Computed values

alpha-quartz-type GaAsO4
functional: G0W0 with spin-orbit coupling
calculated Eg: 6.64 eV